First-principles data

Crystal; Symmetry; Case; Method; Result; experiment
Ti3NbRu2; P4/mmm; on the lattice of Ti3NbCo2; r2SCAN; "elastic constant C33 338.4 GPa; elastic constant C44 102.2 GPa; Poisson's ratio (Hill average) 0.315; longitudinal speed of sound in a polycrystal 6.716 km/s; transverse speed of sound in a polycrystal 3.488 km/s; elastic Debye temperature 477.8 K"; -
LiPt5; P4/mmm, #123; at the lattice parameters of Pt5Cu; PBEsol; "elastic constant C33 110.8 GPa; elastic constant C44 83.12 GPa; Poisson's ratio (Hill average) 0.300; longitudinal speed of sound in a polycrystal 3.401 km/s; transverse speed of sound in a polycrystal 1.818 km/s; elastic Debye temperature 248.3 K"; -
YRbO2; P63/mmc, #194; at 10 GPa; PBEsol; "elastic constant C33 209.8 GPa; elastic constant C44 49.86 GPa; Poisson's ratio (Hill average) 0.293; longitudinal speed of sound in a polycrystal 6.181 km/s; transverse speed of sound in a polycrystal 3.342 km/s; elastic Debye temperature 448.3 K"; -
Pd5TiSi; P4/mmm, #123; -; PBEsol; "elastic constant C33 300.6 GPa; elastic constant C44 86.54 GPa; Poisson's ratio (Hill average) 0.318; longitudinal speed of sound in a polycrystal 5.601 km/s; transverse speed of sound in a polycrystal 2.892 km/s; elastic Debye temperature 393.7 K"; -
InBiCl6; R-3, #148; -; r2SCAN; "elastic constant C33 48.81 GPa; elastic constant C44 22.30 GPa; Poisson's ratio (Hill average) 0.246; longitudinal speed of sound in a polycrystal 3.353 km/s; transverse speed of sound in a polycrystal 1.945 km/s; elastic Debye temperature 214.2 K"; -
CuNiBa6; P-31c, #163; -; PBEsol; "elastic constant C33 27.61 GPa; elastic constant C44 7.55 GPa; Poisson's ratio (Hill average) 0.241; longitudinal speed of sound in a polycrystal 2.356 km/s; transverse speed of sound in a polycrystal 1.375 km/s; elastic Debye temperature 126.9 K"; -
Sc3Ir2Hg3; P-62m; -; PBEsol; "elastic constant C33 172.1 GPa; elastic constant C44 47.66 GPa; Poisson's ratio (Hill average) 0.328; longitudinal speed of sound in a polycrystal 3.779 km/s; transverse speed of sound in a polycrystal 1.913 km/s; elastic Debye temperature 239.8 K"; -
Pb2TlF5; I4/mmm, #139; at the lattice parameters of CsPb2F5; r²SCAN+rVV10; "elastic constant C33 29.14 GPa; elastic constant C44 9.17 GPa; Poisson's ratio (Hill average) 0.271"; -
Pd5GeP; P4/mmm, #123; -; r2SCAN; "elastic constant C33 243.6 GPa; elastic constant C44 45.21 GPa; Poisson's ratio (Hill average) 0.374; longitudinal speed of sound in a polycrystal 4.894 km/s; transverse speed of sound in a polycrystal 2.198 km/s; elastic Debye temperature 299.8 K"; -
GaZn2AuBa; I4mm, #107; -; r2SCAN; "elastic constant C33 80.22 GPa; elastic constant C44 25.82 GPa; Poisson's ratio (Hill average) 0.371; longitudinal speed of sound in a polycrystal 3.213 km/s; transverse speed of sound in a polycrystal 1.454 km/s; elastic Debye temperature 173.6 K"; -
Pd6LaSb; P4/mmm, #123; -; r2SCAN; "elastic constant C33 181.0 GPa; elastic constant C44 56.42 GPa; Poisson's ratio (Hill average) 0.356; longitudinal speed of sound in a polycrystal 4.253 km/s; transverse speed of sound in a polycrystal 2.013 km/s; elastic Debye temperature 260.0 K"; -
ZrMoV2N4; P-6m2, #187; -; PBEsol; "elastic constant C33 630.5 GPa; elastic constant C44 199.6 GPa; Poisson's ratio (Hill average) 0.261; longitudinal speed of sound in a polycrystal 8.665 km/s; transverse speed of sound in a polycrystal 4.931 km/s; elastic Debye temperature 765.1 K"; -
LaAsO3; R3m; -; PBEsol; "elastic constant C33 33.88 GPa; elastic constant C44 12.47 GPa; Poisson's ratio (Hill average) 0.389; longitudinal speed of sound in a polycrystal 3.965 km/s; transverse speed of sound in a polycrystal 1.692 km/s; elastic Debye temperature 210.0 K"; -
Pd2PtAl5; I4/mmm, #139; -; HSE06; "elastic constant C33 158.3 GPa; elastic constant C44 68.97 GPa; Poisson's ratio (Hill average) 0.336; longitudinal speed of sound in a polycrystal 5.333 km/s; transverse speed of sound in a polycrystal 2.648 km/s; elastic Debye temperature 362.4 K"; -
Pb7Nb10; P-31m, #162; -; r2SCAN; "elastic constant C33 134.4 GPa; elastic constant C44 50.15 GPa; Poisson's ratio (Hill average) 0.329; longitudinal speed of sound in a polycrystal 3.920 km/s; transverse speed of sound in a polycrystal 1.981 km/s; elastic Debye temperature 238.9 K"; -
Ru7V; P-6m2, #187; -; PBEsol; "elastic constant C33 636.6 GPa; elastic constant C44 187.0 GPa; Poisson's ratio (Hill average) 0.256; longitudinal speed of sound in a polycrystal 7.018 km/s; transverse speed of sound in a polycrystal 4.022 km/s; elastic Debye temperature 561.9 K"; -
ZnHfO3; R-3; on the lattice of ZnTiO3; PBEsol; "elastic constant C33 314.9 GPa; elastic constant C44 63.00 GPa; Poisson's ratio (Hill average) 0.397; longitudinal speed of sound in a polycrystal 6.185 km/s; transverse speed of sound in a polycrystal 2.556 km/s; elastic Debye temperature 396.2 K"; -
Sn2Cd2MgSe5; R-3m, #166; -; r2SCAN; "elastic constant C33 96.47 GPa; elastic constant C44 31.10 GPa; Poisson's ratio (Hill average) 0.300; longitudinal speed of sound in a polycrystal 4.070 km/s; transverse speed of sound in a polycrystal 2.176 km/s; elastic Debye temperature 250.1 K"; -
WSSe; R3m, #160; -; rVV10; "elastic constant C33 52.27 GPa; elastic constant C44 13.75 GPa; Poisson's ratio (Hill average) 0.238"; -
SrO3; P-421m, #113; -; HSE06; "elastic constant C33 146.4 GPa; elastic constant C44 26.53 GPa; Poisson's ratio (Hill average) 0.269; longitudinal speed of sound in a polycrystal 5.301 km/s; transverse speed of sound in a polycrystal 2.981 km/s; elastic Debye temperature 424.8 K"; -
Sc2MgSiO6; R-3, #148; -; r2SCAN; "elastic constant C33 267.4 GPa; elastic constant C44 85.06 GPa; Poisson's ratio (Hill average) 0.242; longitudinal speed of sound in a polycrystal 8.479 km/s; transverse speed of sound in a polycrystal 4.944 km/s; elastic Debye temperature 762.0 K"; -
Ca5In4Al; P4/mmm; on the lattice of Ca5Mg4Al; PBEsol; "elastic constant C33 38.12 GPa; elastic constant C44 32.23 GPa; Poisson's ratio (Hill average) 0.222; longitudinal speed of sound in a polycrystal 3.645 km/s; transverse speed of sound in a polycrystal 2.178 km/s; elastic Debye temperature 233.6 K"; -
WC-type zirconium monotelluride; -; -; PBEsol; "elastic constant C33 205.3 GPa; elastic constant C44 114.4 GPa; Poisson's ratio (Hill average) 0.252; longitudinal speed of sound in a polycrystal 4.928 km/s; transverse speed of sound in a polycrystal 2.840 km/s; elastic Debye temperature 328.6 K"; -
MgPd5Ga2; I4/mmm; on the lattice of MgPd5Cd2; PBEsol; "elastic constant C33 121.1 GPa; elastic constant C44 57.66 GPa; Poisson's ratio (Hill average) 0.340; longitudinal speed of sound in a polycrystal 4.027 km/s; transverse speed of sound in a polycrystal 1.982 km/s; elastic Debye temperature 264.6 K"; -
ordered HfS1.5Te0.5; P3m1, #156; -; rev-vdW-DF2; "elastic constant C33 44.01 GPa; elastic constant C44 12.05 GPa; Poisson's ratio (Hill average) 0.230"; -
Al3Se2; R-3m, #166; -; PBEsol; "elastic constant C33 134.0 GPa; elastic constant C44 35.36 GPa; Poisson's ratio (Hill average) 0.299; longitudinal speed of sound in a polycrystal 4.993 km/s; transverse speed of sound in a polycrystal 2.671 km/s; elastic Debye temperature 330.3 K"; -
FrKNaSb; P-3m1; on the lattice of FrRbNaSb; r2SCAN; "elastic constant C33 6.28 GPa; elastic constant C44 6.83 GPa; Poisson's ratio (Hill average) 0.198; longitudinal speed of sound in a polycrystal 2.085 km/s; transverse speed of sound in a polycrystal 1.280 km/s; elastic Debye temperature 117.9 K"; -
alpha-cristobalite germanium oxide; -; -; r2SCAN; "elastic constant C33 43.08 GPa; elastic constant C44 46.68 GPa; longitudinal speed of sound in a polycrystal 3.728 km/s; transverse speed of sound in a polycrystal 2.556 km/s; elastic Debye temperature 338.2 K"; GeO2 (rutile, P42/mnm): longitudinal speed of sound = 8.56 km/s (298 K), transverse speed of sound = 4.9 km/s (298 K), Debye temperature = 773.3 K (293 K, from elastic constants, Hill average of single-crystal elastic constants, ultrasonic pulse)
Al3OsHf2; P63/mmc, #194; -; optPBE-vdW; "elastic constant C33 289.7 GPa; elastic constant C44 109.9 GPa; Poisson's ratio (Hill average) 0.252; longitudinal speed of sound in a polycrystal 5.201 km/s; transverse speed of sound in a polycrystal 2.995 km/s; elastic Debye temperature 385.4 K"; -
Ag2V3; I4/mmm, #139; at the lattice parameters of Ti3Ag2; HSE06; "elastic constant C33 64.36 GPa; elastic constant C44 28.26 GPa; Poisson's ratio (Hill average) 0.246; longitudinal speed of sound in a polycrystal 3.568 km/s; transverse speed of sound in a polycrystal 2.071 km/s; elastic Debye temperature 265.9 K"; -
Ag5Eu4Sr; P4/mmm, #123; at the lattice parameters of SrCa4Ag5; r2SCAN; "elastic constant C33 66.52 GPa; elastic constant C44 25.58 GPa; largest spin moment on one atom 6.988 μB; Poisson's ratio (Hill average) 0.328; longitudinal speed of sound in a polycrystal 3.083 km/s; transverse speed of sound in a polycrystal 1.561 km/s"; -
Cu2Cs3I; P4/mmm, #123; at the lattice parameters of Cs3Au2I; vdW-DF2; "elastic constant C33 19.45 GPa; elastic constant C44 5.23 GPa; Poisson's ratio (Hill average) 0.258; longitudinal speed of sound in a polycrystal 2.188 km/s; transverse speed of sound in a polycrystal 1.250 km/s; elastic Debye temperature 114.8 K"; -